formula & space group & case & method & remark & result \\
\hline
Si3N4 & - & recoiling Si atom, β-Si3N4 structure, bonded to 4 N, 182-atom cell at 0 K, kicked about 3° off [10-10], 51° from pointing at a bonded neighbour, on a line that passes 1.1 Å from the Si atom 2.8 Å ahead, one trajectory after a recoil of 35.7 eV & RPBE on r2SCAN geometries & not checked against measurements & total formation energy of the relaxed residual defects 13.14 eV \\
H at the Σ9 (114)[1-10] symmetric tilt grain boundary in fcc Ir & - & one solute atom per 1.25 nm² & RPBE & only its sign in r2SCAN was checked against measurements; the parted cell's thin grains changed as it relaxed & Rice-Wang strengthening energy per solute atom (positive = strengthening, negative = embrittling), solute in its most stable site on either fracture surface -0.91 eV \\
free-standing (010) slab of monoclinic (P21/c) HfO$_2$ with 6 cation layers & - & in-plane lattice relaxed, with areas as cut, bare & HSE06 on r2SCAN+rVV10 geometries & not checked against measurements; the k-mesh can miss a band edge & mean electron affinity χ of the two faces, referenced to the bulk conduction band minimum 3.35 eV \\
Si(110) covered with hydrogen except at the reacting site & - & band of the Si-H stretch of SiH bonded to three Si (one mode per cell) at the reacting site after the step NH3(g) → NH2* + H* (at two bonded surface atoms (bare Si and bare Si)), 1.3 nm² cell & r2SCAN+rVV10 & the product may have lower forms & ⟨d⟩ of the stretching bonds 1.495 Å; bond-projected interatomic force constant in Cartesian coordinates 15.8 eV/Å² \\
amorphous InGaZnO4 of low density (5.24 g/cm³) & - & O atom (bonded to 2 In, 1 Ga and 1 Zn; 2.79 Å from the defect) at an O vacancy (charge +2; the missing O was bonded to 2 In and 2 Zn; nearest metals Zn at 2.3 Å, In at 2.5 Å, Zn at 3.1 Å, Ga at 3.3 Å and In at 3.3 Å) & r²SCAN & such values missed their lab check; a learned potential made the glass & electric quadrupole coupling constant C_Q of the O-17 nucleus -1.68 MHz; EFG asymmetry parameter η 0.61 \\
aqueous cleavage of the Ge-O bond of GeH(GeH3)2-OH (a cluster model of germanium) by HF with H3O⁺ & - & 3 further explicit waters, etchant at 1 mol/L, its parts already together, associative path & LC-ωPBE-D3(BJ)/SMD//B3LYP-D4 & this method missed its lab check & Gibbs free energy of the reactant complex relative to the separated reactants at 25 °C 7.2 kJ mol⁻¹; ΔG(INT) vs. separated reactants (adduct, 25 °C) 9.9 kJ mol⁻¹; G(product complex) − G(separated reactants) at 25 °C -2.0 kJ mol⁻¹ \\
NbI⁻ → I⁻ + Nb (gas phase) & - & - & ωB97M-V//ωB97X-D3(BJ) & not checked against measurements; a ground state's spin is unsure & ΔE of dissociation at 0 K 1.43 eV \\
4H-silicon carbide & P6$_3$mc & F-F pair (F$_{\mathrm{i}}$–F$_{\mathrm{i}}$), 4H polytype, charge 0, C1 symmetry, local vibrational mode: the highest of 2, mainly a stretch of Si-F, in a phonon gap & HSE06 at r2SCAN's lattice & its lab check passed, but had no case like this & wave number within the harmonic approximation 711 1/cm \\
SrNiGe & Pnma & r2SCAN structure, axes b < a < c & LAK & - & mean Fermi velocity v$_F$ 3.21 ×10⁵ m/s \\
gas-phase reaction In(OEt) → InH + MeCHO & - & - & transition-state theory on CCSD(T)//ωB97M-V & not checked against measurements; the saddle lies below the separated products & log10(k∞/s⁻¹) at 200 °C -1.5; log10(k∞/s⁻¹) at 300 °C 1.2; log10(k∞/s⁻¹) at 400 °C 3.1 \\
Zn/Ta co-doped rocksalt GaN with 16.7% Zn and 8.33% Ta on the cation sites & - & stress-free, one quasi-random Ga36Zn8Ta4N48 cell & LDA & the same calculation in HSE06 missed its lab check & calculated E$_{gap}$ (counting any defect levels) 0.96 eV \\
N solute at the fcc Cu Σ5 (001) twist boundary & - & interstitial, 1.56 solute atoms per nm² & r²SCAN & - & shortest N-Cu contact 1.98 Å; q$_{Bader}$(N solute) -1.21 e; normal expansion relative to the clean grain boundary 0.08 Å \\
Al(C$_2$H$_5$)$_3$Br on Al-terminated Al$_3$Ta(110) & - & - & rev-vdW-DF2 & this method missed its lab check & ΔE$_{form}$ (ref. Al(s), HBr(g), CH$_4$(g), H$_2$(g)) 1.63 eV \\
manganese–tin neutral-atom pair in isolation & - & lowest electronic state found, spin-unrestricted & scalar-relativistic r2SCAN & - & ⟨S**2⟩ at r = 2.2 Å 5.20; ⟨S**2⟩ at r = 2.4 Å 5.46 \\
adsorbate-free W(110) surface & - & ordered monolayer of the thiol C6H6S (R-SH → RS* + ½ H2, R = phenyl), 4.04 molecules per nm², 2 per cell & r2SCAN+rVV10 on rev-vdW-DF2 geometries & not checked against measurements & energy change per molecule on reaction of the gas with the uncoated surface (negative if energy is released) -2.90 eV; bare-substrate work function 5.02 eV \\
reaction of F⁻(aq) with the low-k SiOCH model cluster SiF$_3$-CH$_3$ that breaks the Si–C bond & - & 1 further explicit water, etchant at 1 mol/L, associative path & ωB97M-V/SMD//B3LYP-D4 & this method missed its lab check; the vibrations don't confirm a saddle; with so few waters the separated reactants lie too high, so the etchant seems too reactive & relative electronic energy of TS2 (Si–O bond forming, separated reactants = 0) -62.0 kJ mol⁻¹ \\
gas-phase ion-pair formation e⁻ + NbEtCl4 → NbCl4⁻ + C2H5⁺ + e⁻ & - & - & r2SCAN-D4//ωB97X-D3(BJ) & not checked against measurements & thermochemical onset at 0 K 7.38 eV \\
loss of one H atom from adsorbed CH$_3$CH$_2$OH to the Ni(111) surface, leaving CH$_2$CH$_2$OH* and H* & - & - & RPBE//rev-vdW-DF2 & - & E$_a$ from the adsorbed reactant 1.09 eV; transition-state energy referenced to the vapor-phase reactant 1.17 eV \\
the reaction SiI2OC(CH3)(CHC(CH3)(O))* → SiIOC(CH3)(CHC(CH3)(O))* + I* on Ru/Si-terminated CsCl-type RuSi(110) & - & - & r2SCAN+rVV10//rev-vdW-DF2 & not checked against measurements & reaction energy for separately adsorbed reactants and products -0.16 eV \\
interstitial H near the interface of orthorhombic Hf0.5Zr0.5O2(100) on amorphous SiO2 & - & 1.4 Å into the amorphous SiO2 from interface 2, bonded to 1 O at charge +1, bonded to 1 Hf + 1 Zr at charge -1 & HISS & one site in one model; shallow levels aren't counted; its depth differs with its charge & favored charge state at E$_F$ = E$_V$ of orthorhombic Hf$_{0.5}$Zr$_{0.5}$O$_2$ 1 e; equilibrium defect charge state for E$_F$ at the orthorhombic Hf$_{0.5}$Zr$_{0.5}$O$_2$ CBM -1 e \\
SrNiSn3 & I4mm & r2SCAN structure & r²SCAN & - & mean Fermi velocity v$_F$ 7.36 ×10⁵ m/s \\
bare Rh(111) slab & - & surface Rh atom (bonded to 9 Rh, and to Si of the adsorbate; level with the adsorbate-free surface's top heavy atom; one of 2 alike) beside reacted Si2Cl6 (split into 2 × Cl2Si (on Rh) and 2 × Cl (on Rh)), coverage 1.01 per nm² & r2SCAN on r2SCAN+rVV10 geometries & other products may be lower & ground-state q$_{Bader}$(Rh) -0.43 e; Bader charge on Rh in the core-hole state, including the charge of the hole -0.47 e \\
gas-phase dissociation Fe(CO)4(NCMe) → Fe(CO)3(NCMe) + CO & - & NCMe: acetonitrile & B2GP-PLYP-D3(BJ)//ωB97X-D3(BJ) & not checked against measurements; the double hybrid and the other functionals disagree; spin-contaminated & D_0 3.16 eV \\
reaction Ti(N(CH3)2)2Cl2* + SiH3* → Ti(N(CH3)2)2Cl* + SiH3Cl* on Si-terminated C54-TiSi2(111) & - & - & rev-vdW-DF2 & - & transition-state Ti–Cl bond length for the bond being broken 3.46 Å; r(Cl···Si) of the newly forming bond in the transition structure 2.25 Å; transition-state imaginary-mode wavenumber with immobile slab atoms, sign dropped 64 1/cm; Bader charge on the adsorbate in the transition state (net) -1.28 e; zero-point energy contribution to the forward activation barrier -0.06 eV \\